compound & space group & theory & remark & energy of formation [eV/atom] & observed \\
\hline
Au3Cd & Pm-3m & optB88-vdW & - & -0.14 & - \\
tetragonal SiTa & #119 & PET-OMat-S (machine-learned potential) & - & 0.14 & - \\
tetragonal Ag2TlSe2 & #139 & PBEsol & - & -0.11 & - \\
cubic AlCu & #221 & MACE-MPA-0 (machine-learned potential) & - & -0.15 & AlCu (C2/m): formation enthalpy -9.8 kcal/mol (298 K) \\
B2NSb & P3m1 & PBEsol & - & 0.71 & - \\
orthorhombic W2PtNi & #47 & revTPSS & doubtful: it includes the strain energy of another functional's geometry & -0.04 & - \\
CsCl-type lithium fluoride & - & PBEsol & - & -2.67 & LiF (cubic, Fm-3m): formation enthalpy -612.1 kJ/mol (298 K) \\
trigonal NiGeS2 & #164 & MACE-MPA-0 (machine-learned potential) & - & -0.13 & - \\
tetragonal MnFePtCo & #99 & PBE & doubtful: it includes the strain energy of another functional's geometry & -0.15 & - \\
trigonal AsCuS2 & #156 & PBE & - & -0.11 & - \\
CuAu-ordered Ga2SbAs & - & PBE & - & -0.22 & - \\
hexagonal dicobalt silicide & #194 & PBE & doubtful: it includes the strain energy of another functional's geometry & -0.27 & Co2Si (Co2Si type, orthorhombic, Pnma): formation enthalpy -27.6 kcal/mol \\
IrNi3GeSi3 & Pm & LDA & - & -0.57 & - \\
tetragonal Ge3C & #115 & LDA & - & 0.54 & - \\
monoclinic CdIn2Se2Te2 & #5 & SevenNet-l3i5 (machine-learned potential) & - & -0.49 & - \\
monoclinic Ta3SbS10 & #6 & MACE-MPA-0+D3(BJ) (machine-learned potential) & doubtful: it relaxed to a cell whose proportions differ from the given one's by over 8% & -0.59 & - \\